formula  symmetry  functional  bulk modulus B [GPa]
cubic intermetallic CaLaPdAg  F$\bar{4}$3m  MACE-MPA-0 (machine-learned potential)  48
rhombohedral titanium silver carbide (Ti$_{2}$Ag$_{2}$C)  R$\bar{3}$m  PBEsol  132